Simulation summary

tetragonal VZr3Ti4Ge4 [I-42m, No. 121]
functional: PBEsol
B_0: 128 GPa

trigonal Ga2Mg2Se5 [P-3m1, No. 164]
functional: rev-vdW-DF2
hole eff. mass (directional harmonic avg.): 0.416 m_e
Hill-averaged shear modulus G_H: 20.13 GPa
Young's modulus E in the Hill approximation: 51.46 GPa
elastic stiffness c11: 86.43 GPa
elastic stiffness c12: 34.00 GPa

monoclinic Zn2Ge2Bi3As [C2, No. 5], on the lattice of Zn2Sn2Bi3As
functional: r²SCAN
electronic density of states near the Fermi level (within about 0.2 eV): 0.067 states/eV per atom

cubic Cu3AsSe4 [P-43m, No. 215]
functional: HSEsol
softest optical mode frequency at q = 0 (negative if unstable): 58.44 cm-1

HfTi2N2 [Immm], at 5 GPa
functional: PBEsol
electronic density of states near the Fermi level (within about 0.2 eV): 0.384 states/eV per atom

HfZr2NbN4 [P3m1]
functional: PBEsol+DMFT
largest local d moment surviving at long times in the paramagnet: 0.059 μB
maximum instantaneous local moment of a d shell: 1.581 μB
QP mass enhancement: 1.014

monoclinic SrH2PbO2BrCl [Cm, No. 8], +2% uniaxial strain along [100]
functional: r²SCAN
volume per atom: 18.9 Å^3/atom

w-aluminum nitride, -1% uniaxial strain along [0001]
functional: revTPSS
E(ε) − E(0): 1.070 meV/atom
uniaxial tensile stress (negative in compression): -3.087 GPa

monoclinic ruthenium(III) bromide (RuBr3) [C2/m, No. 12]
functional: rVV10
softest optical mode frequency at q = 0 (negative if unstable): 51.23 cm-1

orthorhombic WMoZr2Ge4Si4 [C222, No. 21]
functional: r²SCAN
density: 7.488 g cm⁻³
mean nearest-neighbour distance: 2.571 Å
unit-cell parameter a: 8.709 Å
b lattice parameter: 9.016 Å
unit-cell parameter c: 4.886 Å
average distance from the Zr site to its 14 nearest neighbors: 2.977 Å

hexagonal Zn2Ni3La [P6/mmm, No. 191]
functional: BEEF-vdW
formation energy from the elements: -0.36 eV per atom

bcc vanadium, +0.75% uniaxial strain along [111]
functional: r2SCAN+rVV10
remark: doubtful: the average over energy may be far from the value at the Fermi level itself, and can even change the other way
electronic density of states near the Fermi level (within about 0.2 eV): 1.679 states/eV per atom

tetragonal Sr4SbTe2Cl [I4/mmm, No. 139], -1.2% biaxial strain in the (100) plane
functional: r²SCAN
softest optical mode frequency at q = 0 (negative if unstable): 38.18 cm-1
ε_∞ (isotropic average): 5.624
zero-frequency electronic refractive index (directional average): 2.371

Ga4AlAs5 [I-4]
functional: GFN1-xTB (tight binding)
Hill-averaged shear modulus G_H: 26.77 GPa
Young's modulus E in the Hill approximation: 68.33 GPa
polycrystalline Poisson's ratio ν (Hill average): 0.276
calculated Vickers hardness (empirical relation): 4.042 GPa
isotropic aggregate V_P: 4.247 km s⁻¹
transverse wave speed c_T in a polycrystalline solid: 2.361 km s⁻¹

L10 RhMn [P4/mmm, No. 123]
functional: r2SCAN+rVV10
electronic density of states near the Fermi level (within about 0.2 eV): 0.797 states/eV per atom
average Fermi velocity: 4.053 10⁵ m/s
spin polarization near the Fermi level: 68.97 %
maximum site-projected spin moment: 3.744 μB
experiment: ordered moment = 2.3 μB (tetragonal CuAu (L1_0) type, for Mn, 77 K, neutron diffraction)

ZrNb2ReS8 [P3m1], -1.6% biaxial strain in the (0001) plane
functional: HSE06+D3(BJ)
remark: doubtful
spin polarization near the Fermi level: -30.94 %
E(ε) − E(0): 7.664 meV/atom
average in-plane stress (tensile positive): -4.330 GPa